First-principles data

crystal	case	functional	shortest bond from adsorbate Br to surface W [Å]
bromine adatom on a clean tungsten (110) surface	at an adsorbate coverage of 0.88 per square nanometre	r2SCAN+rVV10	2.64